Compound; System; Theory; Outward dipole difference per cell, μ_final − μ_initial, between the surfaces after and before the step, with any gaseous product desorbed [e Å]
hydroxylated (101) face of α-cristobalite (SiO2) bearing 4.9 Q³ silanols per nm²; "etch step (*NH)2(*O)SiF + CH3F(g) → (*NH)2SiF2 + *OCH3 (CH3F breaking the Si-O back bond; NH in place of two of the site's O neighbours), simulation box with 1.63 nm² in-plane area"; r²SCAN+rVV10; 0.10